First-principles data

## K2Os3VO12 in Cm
r2SCAN meta-GGA results
Fermi-level DOS including spin-orbit effects: 0.27 per eV per atom
atomization energy per atom with SOC: 5.11 eV per atom

## orthorhombic U2Rh3Si5 in Ibam
r2SCAN meta-GGA results
Fermi-level DOS including spin-orbit effects: 0.69 per eV per atom

## tetragonal Nb2MoIr in P4/mmm
r2SCAN meta-GGA results
Fermi-level DOS including spin-orbit effects: 0.68 per eV per atom

## triclinic Cu2Au13 in P-1
r2SCAN meta-GGA results
Fermi-level DOS including spin-orbit effects: 0.28 per eV per atom

## hexagonal VIr3 in P63/mmc
r2SCAN meta-GGA results
Fermi-level DOS including spin-orbit effects: 0.37 per eV per atom
atomization energy per atom with SOC: 6.50 eV per atom

## triclinic Na2HgCdF8 in P-1
r2SCAN meta-GGA results
Fermi-level DOS including spin-orbit effects: 0.22 per eV per atom

## rhombohedral Eu2RhIr3 in R-3m
r2SCAN meta-GGA results
Fermi-level DOS including spin-orbit effects: 1.59 per eV per atom

## MnRh5Ir2 in I4/mmm
r2SCAN meta-GGA results
Fermi-level DOS including spin-orbit effects: 0.95 per eV per atom
atomization energy per atom with SOC: 5.41 eV per atom

## monoclinic La6AgTe5 in C2/m
r²SCAN+rVV10 results
Fermi-level DOS including spin-orbit effects: 0.58 per eV per atom

## orthorhombic Ba2AlSn2 in Ibam
r2SCAN meta-GGA results
Fermi-level DOS including spin-orbit effects: 0.52 per eV per atom

## monoclinic Zr4Rh3Pt in Pm
r2SCAN meta-GGA results
Fermi-level DOS including spin-orbit effects: 0.75 per eV per atom
atomization energy per atom with SOC: 6.35 eV per atom

## La2Ni2SbP in P-6m2
r2SCAN meta-GGA results
Fermi-level DOS including spin-orbit effects: 0.46 per eV per atom

## cubic Cu6CoSnS8 in F-43m
r2SCAN meta-GGA results
Fermi-level DOS including spin-orbit effects: 0.71 per eV per atom

## monoclinic TiAu4Al in C2/m
r2SCAN meta-GGA results
Fermi-level DOS including spin-orbit effects: 0.27 per eV per atom

## orthorhombic Ca3IrZn2 in Pnma
r2SCAN meta-GGA results
Fermi-level DOS including spin-orbit effects: 0.57 per eV per atom
atomization energy per atom with SOC: 2.96 eV per atom

## rhombohedral NiPdPt2 in R3m
r2SCAN meta-GGA results
Fermi-level DOS including spin-orbit effects: 0.61 per eV per atom

## orthorhombic V6W5Mn in Immm
r2SCAN meta-GGA results
Fermi-level DOS including spin-orbit effects: 0.60 per eV per atom
atomization energy per atom with SOC: 5.81 eV per atom

## Ca2AgGa6Sn in P-4m2
r2SCAN meta-GGA results
Fermi-level DOS including spin-orbit effects: 0.21 per eV per atom

## Ag7Au2In2 in C2/m
r2SCAN meta-GGA results
Fermi-level DOS including spin-orbit effects: 0.29 per eV per atom

## monoclinic Sr8PtGa2 in C2/m
r²SCAN+rVV10 results
Fermi-level DOS including spin-orbit effects: 0.57 per eV per atom

## tetragonal Co4NiPt5 in P4/mmm
r2SCAN meta-GGA results
Fermi-level DOS including spin-orbit effects: 0.82 per eV per atom
atomization energy per atom with SOC: 5.01 eV per atom

## monoclinic Ba5AuO in C2/c
r2SCAN meta-GGA results
Fermi-level DOS including spin-orbit effects: 0.75 per eV per atom

## monoclinic PtAuSb in C2/m
r2SCAN meta-GGA results
Fermi-level DOS including spin-orbit effects: 0.33 per eV per atom

## orthorhombic ScTe2 in Cmcm
r²SCAN+rVV10 results
Fermi-level DOS including spin-orbit effects: 0.22 per eV per atom

## orthorhombic Ba3YTe4 in Cmmm
r²SCAN+rVV10 results
Fermi-level DOS including spin-orbit effects: 0.31 per eV per atom

## monoclinic Sc3Ir7P4 in C2/m
r2SCAN meta-GGA results
Fermi-level DOS including spin-orbit effects: 0.33 per eV per atom
atomization energy per atom with SOC: 6.02 eV per atom

## tetragonal HfNbAg in P4/nmm
r2SCAN meta-GGA results
Fermi-level DOS including spin-orbit effects: 0.79 per eV per atom

## tetragonal Mg4TaPd15 in P4/mmm
r2SCAN meta-GGA results
Fermi-level DOS including spin-orbit effects: 0.73 per eV per atom

## tetragonal Ti3TaRu4 in I4/mmm
r2SCAN meta-GGA results
Fermi-level DOS including spin-orbit effects: 0.30 per eV per atom
atomization energy per atom with SOC: 6.48 eV per atom

## ThRh2Ge2 in I4/mmm
r2SCAN meta-GGA results
Fermi-level DOS including spin-orbit effects: 0.64 per eV per atom

## orthorhombic ScHfSi2 in Amm2
r2SCAN meta-GGA results
Fermi-level DOS including spin-orbit effects: 0.37 per eV per atom
atomization energy per atom with SOC: 5.68 eV per atom

## cubic PbLa3I3 in I4132
r²SCAN+rVV10 results
Fermi-level DOS including spin-orbit effects: 0.46 per eV per atom